According to DFT-PBE, the (101) facet of La₂Au in #62 has a surface energy σ of 0.84 J/m2.

At the r²SCAN+rVV10 level, the (301) facet of lead(IV) sulfide in #140 shows a surface energy σ of 0.52 J/m2.

According to DFT (r2SCAN), the (010) facet of BaNiSn in #62 (no spin) has a surface energy σ of 0.39 J/m2.

At the DFT (r2SCAN) level, the (11-2) surface of Li2PtO3 in C2/m (remark: may be polar) shows a surface energy σ of 1.61 J/m2.